Calculated properties

At the HSE06 on r2SCAN geometries level, an In atom (neighbours O at 2.18, 2.20, 2.22, 2.22, 2.25 and 2.32 Å; nearest metal Zn at 3.06 Å; 3.92 Å from the defect) at an O vacancy (charge +1; the missing O was bonded to 2 In and 2 Zn; nearest metals In at 2.1 Å, Zn at 2.4 Å, In at 2.4 Å, Zn at 2.8 Å and Zn at 3.8 Å) in amorphous InGaZnO4 (remark: a learned potential made the glass; it may ionize in a larger cell; this form is never the stable one in HSE06) shows a s-projected atomic spin population (PAW sphere) of 0.015 electrons, a p-electron spin moment of the atom within its PAW sphere of 0.003 electrons and a d-projected spin population within the atomic PAW sphere of 0.001 electrons.
At the rev-vdW-DF2 level, gaseous Zr(C5H4tBu)2Cl2 (from the crystal with space group P21, 2 formula units per primitive cell, hypothetical packing copied from the Ti analogue) shows a molecular dipole moment of 3.49 D, a ⟨Zr–Cl⟩ of 2.430 angstrom and a ⟨Zr–C⟩ of 2.546 angstrom.
At the ωB97M-V//PBE0-D3(BJ) level, the gas-phase reaction Fe(dmae)2 → Fe(dmae) + dmae (dmae: 2-dimethylaminoethoxo) (remark: not checked against measurements; the functionals disagree widely; a ground state's spin is unsure) shows a BDE at 298 K of 469.4 kJ mol⁻¹, a reaction free energy at 298 K and 1 bar of 406 kJ mol⁻¹, a reaction free energy at 500 K and 1 bar of 360 kJ mol⁻¹ and a reaction free energy at 700 K and 1 bar of 315 kJ mol⁻¹.
At the r2SCAN level, Y,Gd-codoped polar orthorhombic (Pca2_1) ZrO2 with Y on 6.25% and Gd on 6.25% of the cation sites and compensating vacancies on 3.12% of the O sites (zero external stress, one Zr28Y2Gd2O62 SQS supercell, one domain, index 1 for the long axis and 3 for the polar axis, pointing along P relative to fluorite) (remark: not checked against measurements; a more distorted form of the stress-free polar phase is lower) shows a second-order elastic constant C44 of 69 GPa, a second-order elastic constant C55 of 63 GPa and a second-order elastic constant C66 of 95 GPa.
At the LAK on r2SCAN geometries level, an O atom (bonded to 1 Ga and 2 Zn; 3.10 Å from the defect) at an O vacancy holding one H (charge +1; as H on metal; the missing O was bonded to 1 Ga and 2 Zn; nearest metals Ga at 1.9 Å, Zn at 2.0 Å, Zn at 2.6 Å, Zn at 2.8 Å and Zn at 2.9 Å) in amorphous Ga-Zn oxide (Ga:Zn = 1:5) (remark: such values missed their lab check; a learned potential made the glass; includes a lasting rearrangement of the glass; the sign means little, as η is near 1) shows a ¹⁷O quadrupolar coupling constant C_Q of -3.65 MHz.
At the ωB97X-D3(BJ) level, the TS of the silylation Al(C2H5)3(g) + Si2H6(g) → Al(C2H5)2(SiH3)(g) + SiH3CH2CH3(g) (on the singlet potential energy surface) shows an unsigned imaginary frequency νi of 307 1/cm, an additional inter-reactant Al–Si bond distance of 2.57 angstrom, an Al-Si Mayer bond order (extra bond between the reactants) of 0.35 and a sum of Hirshfeld charges on the atoms of the first reactant of 0.02 e.
At the RPBE level, pseudomorphic Nb/Au(111) (remark: the same calculation in r2SCAN+rVV10 missed its lab check on wetting) shows an energy per atom to add ML 1, referenced to strain-free bulk metal (negative if wetting) of 0.89 eV, a layer 2 addition energy per atom, relative to the equilibrium bulk metal of -0.14 eV, a layer 3 addition energy per atom, relative to the equilibrium bulk metal of 0.11 eV, a change in surface free energy from the first ML at 0 K, with the metal chemical potential set to the bulk metal of 1.88 J/m2, an adsorption energy per atom of the first monolayer, free-atom reference (positive = exothermic) of 5.49 eV and a ΔE_bury per atom (first ML beneath one substrate layer) of -0.97 eV.
At the HSE06 level, N on O's site next to Si on Hf's site in monoclinic HfO2 (space group P21/c) (charge +2, spin 1/2, on the O site with 3 Hf at a mean 2.08 Å, about C1 symmetry, nucleus: Si with 4 O at 1.71 to 1.78 Å and 1 N at 1.82 Å, part of the defect, 1.82 Å from the atom with the most spin) shows a spin density integrated over the atom's Voronoi cell of -0.003 electrons, a s-projected spin magnetization within the atom's PAW sphere of -0.003 electrons, an atomic p spin population ρp (PAW sphere) of -0.005 electrons and a d-orbital spin population in the atom's PAW sphere of 0.002 electrons.